Simulation summary

GGA-PBEsol gives Cl substituting for Sc at the Al₃Sc(111)/N-terminated WC-type TaN(0001) coincidence interface (Γ = 1/0.87 atoms/nm², 1:4 interface supercell, twisted by 0°, TaN lattice strained -1.6% and -1.6%) (remark: not checked against measurements; an idealized interface, with no sites tried inside the TaN) a minimum segregation energy over all sites, relative to a substitutional site in bulk Al₃Sc (negative if bound) of -0.84 eV.

r²SCAN predicts that S substituting for Al at the Σ5 (310)[001] symmetric tilt grain boundary in L1_2-Al₃Sc (most open Al substitutional site, solute coverage 1/1.06 nm⁻²) (remark: not checked against measurements) has an energy of the segregated solute minus that of the solute on a substitutional site in bulk Al₃Sc of -1.37 eV.